Q: What does PBEsol give for In6IrO8Si2 [No. 225] (remark: doubtful)?
A: The density of states within about 0.4 eV of the Fermi level is 0.141 states/eV per atom.